Simulation summary

Compound; System; Functional; Remark; Result
gaseous Ir(hfac)(C2H4)2; name: bis(ethylene)(hexafluoroacetylacetonato)iridium; binary-encounter-Bethe (BEB) theory on G0W0 levels//ωB97X-D3(BJ); not checked against measurements; "maximum of the total ionization cross section σ_ion(E) for electron collisions 36.6 Å²; incident electron energy at maximum ionization cross section 88 eV"
gaseous BiCl; name: bismuth monochloride; binary-encounter-Bethe (BEB) theory on G0W0 levels//ωB97X-D3(BJ); this method missed its lab check; maximum of the total ionization cross section σ_ion(E) for electron collisions 8.92 Å²
gaseous SiH3(OPh); name: (phenoxy)silane; binary-encounter-Bethe (BEB) theory on Hartree-Fock orbitals with an ωB97M-V threshold; this method missed its lab check; maximum of the total ionization cross section σ_ion(E) for electron collisions 17.3 Å²
gaseous SnMe2; name: dimethyltin; binary-encounter-Bethe (BEB) theory on Hartree-Fock orbitals with an ωB97M-V threshold; this method missed its lab check; maximum of the total ionization cross section σ_ion(E) for electron collisions 10.8 Å²
gaseous AlMe(hfac); name: (hexafluoroacetylacetonato)(methyl)aluminium; binary-encounter-Bethe (BEB) theory on G0W0 levels//ωB97X-D3(BJ); this method missed its lab check; maximum of the total ionization cross section σ_ion(E) for electron collisions 23.8 Å²
gaseous SnF4(AsH3); name: (arsine)tetrafluorotin; binary-encounter-Bethe (BEB) theory on G0W0 levels//ωB97X-D3(BJ); this method missed its lab check; maximum of the total ionization cross section σ_ion(E) for electron collisions 12.1 Å²
gaseous MgCl(OiPr); name: chloro(isopropoxo)magnesium; binary-encounter-Bethe (BEB) theory on G0W0 levels//ωB97X-D3(BJ); this method missed its lab check; maximum of the total ionization cross section σ_ion(E) for electron collisions 16.7 Å²
gaseous Si(OMe)3(O2CH); name: (formato)trimethoxysilane; binary-encounter-Bethe (BEB) theory on G0W0 levels//ωB97X-D3(BJ); this method missed its lab check; maximum of the total ionization cross section σ_ion(E) for electron collisions 21.5 Å²
gaseous Hf(OMe)4; name: tetramethoxohafnium; binary-encounter-Bethe (BEB) theory on G0W0 levels//ωB97X-D3(BJ); not checked against measurements; "maximum of the total ionization cross section σ_ion(E) for electron collisions 24.3 Å²; incident electron energy at maximum ionization cross section 81 eV"
gaseous TaCl3Br; name: bromotrichlorotantalum; binary-encounter-Bethe (BEB) theory on G0W0 levels//ωB97X-D3(BJ); not checked against measurements; "maximum of the total ionization cross section σ_ion(E) for electron collisions 19.0 Å²; incident electron energy at maximum ionization cross section 66 eV"
gaseous TaF5(SMe2); name: (dimethyl sulfide)pentafluorotantalum; binary-encounter-Bethe (BEB) theory on G0W0 levels//ωB97X-D3(BJ); not checked against measurements; "maximum of the total ionization cross section σ_ion(E) for electron collisions 18.6 Å²; incident electron energy at maximum ionization cross section 96 eV"
gaseous TiCl(OH); name: chloro(hydroxo)titanium; binary-encounter-Bethe (BEB) theory on G0W0 levels//ωB97X-D3(BJ); not checked against measurements; "maximum of the total ionization cross section σ_ion(E) for electron collisions 9.81 Å²; incident electron energy at maximum ionization cross section 74 eV"
gaseous PtHMe3; name: hydridotrimethylplatinum; binary-encounter-Bethe (BEB) theory on G0W0 levels//ωB97X-D3(BJ); not checked against measurements; "maximum of the total ionization cross section σ_ion(E) for electron collisions 18.0 Å²; incident electron energy at maximum ionization cross section 70 eV"
gaseous Al(tBu); name: (tert-butyl)aluminium; binary-encounter-Bethe (BEB) theory on G0W0 levels//ωB97X-D3(BJ); this method missed its lab check; maximum of the total ionization cross section σ_ion(E) for electron collisions 16.1 Å²
gaseous InMe(acac); name: (acetylacetonato)(methyl)indium; binary-encounter-Bethe (BEB) theory on G0W0 levels//ωB97X-D3(BJ); this method missed its lab check; maximum of the total ionization cross section σ_ion(E) for electron collisions 23.7 Å²
gaseous LaEt2(NH2); name: amidodiethyllanthanum; binary-encounter-Bethe (BEB) theory on G0W0 levels//ωB97X-D3(BJ); not checked against measurements; "maximum of the total ionization cross section σ_ion(E) for electron collisions 23.0 Å²; incident electron energy at maximum ionization cross section 67 eV"